Computed values

Crystal & Symmetry & Theory & Result \\
\hline
KV4O10 & Cmcm & r2SCAN+U & real part of the dielectric constant at a wavelength of 633 nm 4.6; ε$_2$ at 633 nm 0.47 \\
PdSbTe & P2$_1$/c & r2SCAN+rVV10 & mean imaginary part of the interband dielectric function from 800 to 2500 nm 28 \\